Computed values

Q: What does r²SCAN+rVV10 give for the (100) facet of HgTm2 (space group Pnma, No. 62)?
A: The surface energy is 1.55 J/m².

Q: What does DFT (r2SCAN) give for the (112) facet of Al15Rh7Ti8 (space group Imm2, No. 44)?
A: The surface energy is 2.07 J/m².

Q: What does DFT (r2SCAN) give for cubic NbSrO3?
A: The magnetic moment is 0.00 μB per atom.

Task: estimate the r²SCAN+rVV10 result for AlInSb2 (space group P-4m2, No. 115).
Answer: lattice thermal conductivity along a at 300 K by the Boltzmann equation in r2SCAN 17.39 W/(m K), lattice thermal conductivity along b at 300 K by the Boltzmann equation in r2SCAN 17.39 W/(m K), lattice thermal conductivity along c at 300 K by the Boltzmann equation in r2SCAN 13.75 W/(m K), free path beyond which half of the heat is carried at 300 K by the Boltzmann equation in r2SCAN 233.4 nm, mean lattice thermal conductivity with one isotope of each element at 300 K by the Boltzmann equation in r2SCAN 16.30 W/(m K) and share of the heat-carrying phonons' scattering that is by four-phonon collisions at 300 K by the Boltzmann equation in r2SCAN 17.6 %

Task: estimate the strained cells' stresses (r²SCAN) result for wolframite TaInO4 (space group P2/c, No. 13).
Answer: longitudinal modulus, as AMSET was given it 291 GPa

Task: estimate the DFT (r2SCAN) result for Hf8ON2 (space group C2/m, No. 12).
Answer: density 13.28 g/cm³, energy above competing phases 31 meV/atom, cohesive energy 7.02 eV/atom and states at Fermi level 0.43 per eV per atom

Q: What does DFT (r2SCAN) give for Cu2BaGe (space group R-3m, No. 166)?
A: The magnetic moment is 0.00 μB per atom.

Task: estimate the DFT (r2SCAN) result for Pt5MgSi (space group P4/mmm, No. 123).
Answer: magnetic moment 0.00 μB per atom

Task: estimate the r²SCAN+rVV10 result for Ba3BO3As (space group P63/mmc, No. 194).
Answer: theoretical least direct gap 1.95 eV

Task: estimate the DFT (r2SCAN) result for Pd3Nb13 (space group Amm2, No. 38).
Answer: resistivity at 300 K of a square wire 8 nm wide in r2SCAN, with any correction for spin-orbit coupling 50.5 μΩ cm, Drude lifetime of the electrons at 300 K in r2SCAN, with any correction for spin-orbit coupling 7.2 fs, phonon-limited resistivity at 77 K by Ziman's formula in r2SCAN, with any correction for spin-orbit coupling 6.43 μΩ cm, plasma energy in r2SCAN, with any correction for spin-orbit coupling 4.05 eV, rise of the phonon-limited resistivity with temperature at 300 K in r2SCAN, with any correction for spin-orbit coupling 0.362 % per K and ratio of the highest to the lowest resistivity by direction 1.16

Q: What does HSEsol give for SnAl2O4 (space group Ama2, No. 40)?
A: The magnetic moment is 0.00 μB per atom.

Q: What does DFT (r2SCAN) give for the (010) facet of Al10Fe2Th (space group Cmcm, No. 63)?
A: The surface energy is 1.33 J/m².

Task: estimate the r²SCAN+U result for VO (space group Pmmn, No. 59).
Answer: Debye mean of the sound speeds 4.69 km/s, highest sound speed in any direction 9.05 km/s, lowest sound speed in any direction 3.33 km/s, acoustic impedance of a polycrystal 42.1 MRayl and least lattice thermal conductivity at 300 K by Cahill's model 1.47 W/(m K)

Task: estimate the hybrid DFT (HSE06) result for pyrochlore Pt2Y2O7 (remark: without LO-TO splitting).
Answer: highest zone-center phonon 729 cm⁻¹

Task: estimate the Boltzmann equation in PET-MAD, on a structure that the potential relaxed and DFT didn't result for Ga2BaSiS6 (space group P1, No. 1) (temperature: 300).
Answer: mean lattice thermal conductivity at 300 K by the Boltzmann equation in a learned potential 0.83 W/(m K), mean lattice thermal conductivity with one isotope of each element at 300 K by the Boltzmann equation in a learned potential 0.85 W/(m K), mean width of the phonons, as a share of their frequency, at 300 K by the Boltzmann equation in a learned potential 2.70 %, share of the lattice thermal conductivity that is tunnelling between modes at 300 K by the Boltzmann equation in a learned potential 14.00 %, share of the heat-carrying phonons' scattering that is by four-phonon collisions at 300 K by the Boltzmann equation in a learned potential 13.0 % and free path beyond which half of the heat is carried at 300 K by the Boltzmann equation in a learned potential 11.3 nm

Q: What does DFT (r2SCAN) give for W3Gd2O12 (space group C2/c, No. 15)?
A: The formation energy is -2.84 eV per atom.
As measured, it has a formation enthalpy of -4607 kJ/mol (298 K).